At the r2SCAN+U level, Ti₇F₂₇ (P1, no. 1) shows a theoretical density of 2.55 g/cm^3 and an energy above the convex hull of competing phases of 22 meV atom⁻¹.
At the DFT-r2SCAN level, YBeScO₄ (Pnma, no. 62) shows a theoretical density of 4.08 g/cm^3, an energy above the convex hull of competing phases of 65 meV atom⁻¹ and an E_coh per atom of 6.88 eV per atom.
As measured, Tl2GeTe3 (orthorhombic) has a density of 7.61 g/cm³ (single crystal, calculated from lattice parameters, X-ray). According to r2SCAN+rVV10, Tl₂GeTe₃ (P2₁/c, no. 14) has a theoretical density of 7.38 g/cm^3, an energy above the convex hull of competing phases of -11 meV atom⁻¹ and an E_coh per atom of 2.96 eV per atom.
At the DFT-r2SCAN level, Li₂O₂·2H₂O (Immm, no. 71) shows a theoretical density of 1.35 g/cm^3, an energy above the convex hull of competing phases of 113 meV atom⁻¹ and an E_coh per atom of 3.59 eV per atom.
According to DFT-r2SCAN, OsO₃ (Pm3̄m, no. 221) has a theoretical density of 7.63 g/cm^3, an E_coh per atom of 5.21 eV per atom and a density of states at the Fermi level of 0.37 per eV per atom.
In experiments on MnTe (P63/mmc), the cohesive energy is 585 kJ/mol, or 3.03 eV per atom (heats of formation). In experiments on MnTe (hexagonal, P63/mmc), the density is 6 g/cm³ (298 K). At the r2SCAN+rVV10 level, MnTe (P4/nmm, no. 129) shows a theoretical density of 5.27 g/cm^3, an energy above the convex hull of competing phases of -135 meV atom⁻¹ and an E_coh per atom of 3.55 eV per atom.
At the DFT-PBE level, Li6Rh3Si (P-6m2) shows a theoretical density of 4.14 g/cm^3, an energy above the convex hull of competing phases of 135 meV atom⁻¹, an E_coh per atom of 3.37 eV per atom and a density of states at the Fermi level of 0.35 per eV per atom.
Experimentally, FeAlO(PO4) (monoclinic) has a density of 3.14 g/cm³ (calculated from X-ray cell). According to DFT-r2SCAN, FeAlO(PO4) (C2/m) has a theoretical density of 3.47 g/cm^3, an energy above the convex hull of competing phases of 56 meV atom⁻¹ and an E_coh per atom of 5.68 eV per atom.
At the DFT-r2SCAN level, ZrFe6Ga6 (Immm) shows a theoretical density of 7.75 g/cm^3, an energy above the convex hull of competing phases of -28 meV atom⁻¹, an E_coh per atom of 4.17 eV per atom and a density of states at the Fermi level of 0.37 per eV per atom.
According to DFT-r2SCAN, EuIr3B2 (P6/mmm) has a theoretical density of 15.33 g/cm^3, an energy above the convex hull of competing phases of 28 meV atom⁻¹, an E_coh per atom of 6.64 eV per atom and a density of states at the Fermi level of 0.55 per eV per atom.
According to DFT-r2SCAN, GdPd₇B (F4̄3m, no. 216) has a theoretical density of 11.05 g/cm^3, an energy above the convex hull of competing phases of 3 meV atom⁻¹, an E_coh per atom of 4.84 eV per atom and a density of states at the Fermi level of 0.40 per eV per atom.
At the DFT-r2SCAN level, K₄OCl₂ (I4/mmm, no. 139) shows a theoretical density of 1.97 g/cm^3, an energy above the convex hull of competing phases of 26 meV atom⁻¹ and an E_coh per atom of 3.02 eV per atom.
At the DFT-r2SCAN level, CuPt-ordered In₀.₅Ga₀.₅P shows a theoretical density of 4.45 g/cm^3, an energy above the convex hull of competing phases of 42 meV atom⁻¹ and an E_coh per atom of 3.41 eV per atom.
According to r2SCAN+rVV10, RbVCl₃ (P6₃/mmc, no. 194) has a theoretical density of 3.25 g/cm^3, an energy above the convex hull of competing phases of -46 meV atom⁻¹ and an E_coh per atom of 3.99 eV per atom.
At the DFT-r2SCAN level, Fe3Co8Be2Si3 (Pm-3m) shows a theoretical density of 7.48 g/cm^3, an energy above the convex hull of competing phases of 39 meV atom⁻¹, an E_coh per atom of 4.95 eV per atom and a density of states at the Fermi level of 0.18 per eV per atom.
At the r2SCAN+rVV10 level, LaAgCdSb₂ (P3m1, no. 156) shows a theoretical density of 7.08 g/cm^3, an energy above the convex hull of competing phases of 49 meV atom⁻¹ and an E_coh per atom of 3.51 eV per atom.
At the DFT-r2SCAN level, NaLi2AsO4 (I-42m) shows a theoretical density of 3.30 g/cm^3, an energy above the convex hull of competing phases of 5 meV atom⁻¹ and an E_coh per atom of 4.32 eV per atom.
According to r2SCAN+rVV10, OsOBr (P2/c, no. 13) has a theoretical density of 8.87 g/cm^3, an energy above the convex hull of competing phases of 447 meV atom⁻¹ and an E_coh per atom of 4.53 eV per atom.
At the DFT-r2SCAN level, Mn₄CuAu (P4/mmm, no. 123) shows a theoretical density of 9.16 g/cm^3, an E_coh per atom of 3.59 eV per atom and a density of states at the Fermi level of 0.25 per eV per atom.
At the DFT-r2SCAN level, NiGa (P2₁3, no. 198) shows a theoretical density of 8.72 g/cm^3, an energy above the convex hull of competing phases of 7 meV atom⁻¹, an E_coh per atom of 4.14 eV per atom and a density of states at the Fermi level of 0.34 per eV per atom.
Experimentally, Ti2Rh (phase not stated) has a density of 6.76 g/cm³. At the DFT-PBE level, Ti₂Rh (I4/mcm, no. 140) shows a theoretical density of 6.63 g/cm^3, an energy above the convex hull of competing phases of 188 meV atom⁻¹, an E_coh per atom of 5.87 eV per atom and a density of states at the Fermi level of 1.98 per eV per atom.
At the DFT-r2SCAN level, Zr₃Ti₂Si₃ (P6₃/mcm, no. 193) shows a theoretical density of 5.38 g/cm^3, an energy above the convex hull of competing phases of -38 meV atom⁻¹ and an E_coh per atom of 5.95 eV per atom.
At the DFT-r2SCAN level, CaCo2MnO6 (P-6c2) shows a theoretical density of 4.55 g/cm^3, an energy above the convex hull of competing phases of 10 meV atom⁻¹ and an E_coh per atom of 5.18 eV per atom.
Experimentally, Sn (I41/amd) has a density of 7.31 g/cm³ (white tin (tetragonal)) and a cohesive energy of 3.12 eV per atom (heats of formation). At the DFT-r2SCAN level, white tin (Sn) shows a theoretical density of 7.15 g/cm^3, an E_coh per atom of 3.13 eV per atom and a density of states at the Fermi level of 0.437 per eV per atom.
According to DFT-PBE, Mn4Si3S (R3) has a theoretical density of 6.07 g/cm^3, an energy above the convex hull of competing phases of 145 meV atom⁻¹, an E_coh per atom of 4.39 eV per atom and a density of states at the Fermi level of 0.63 per eV per atom.
According to DFT-r2SCAN, AlMoF₆ (R3̄, no. 148) has a theoretical density of 4.00 g/cm^3, an energy above the convex hull of competing phases of 9 meV atom⁻¹ and an E_coh per atom of 5.04 eV per atom.
Experiment gives ZrB2 (P6/mmm) a density of 6.09 g/cm³ (X-ray density) and a cohesive energy of 7.11 eV per atom (hexagonal, atomization energy from thermochemical data at 298 K). According to DFT-PBE, AlB2-type ZrB₂ has a theoretical density of 6.07 g/cm^3, an energy above the convex hull of competing phases of -353 meV atom⁻¹, an E_coh per atom of 7.25 eV per atom and a density of states at the Fermi level of 0.10 per eV per atom.
According to DFT-PBE, elpasolite-type Cs₂KAgF₆ has a theoretical density of 4.21 g/cm^3, an energy above the convex hull of competing phases of -18 meV atom⁻¹ and an E_coh per atom of 3.33 eV per atom.
At the r2SCAN+U level, Cs₂AgFeF₆ (P4/mmm, no. 123) shows a theoretical density of 5.04 g/cm^3 and an energy above the convex hull of competing phases of 32 meV atom⁻¹.
According to r2SCAN+rVV10, Rb₂ZrO₃ (P6̄2m, no. 189) has a theoretical density of 5.13 g/cm^3, an energy above the convex hull of competing phases of 139 meV atom⁻¹ and an E_coh per atom of 5.27 eV per atom.
According to r2SCAN+rVV10, LuBiO₃ (Pnma, no. 62) has a theoretical density of 10.65 g/cm^3, an energy above the convex hull of competing phases of 74 meV atom⁻¹ and an E_coh per atom of 5.69 eV per atom.
According to DFT-r2SCAN, Ba2Rh2IrB2 (Cmcm) has a theoretical density of 9.19 g/cm^3, an E_coh per atom of 5.29 eV per atom and a density of states at the Fermi level of 0.46 per eV per atom.